Calculated properties

rev-vdW-DF2 run on ScGe2SbSe5 (P3m1) finished: volume = 24.1 Å³ per atom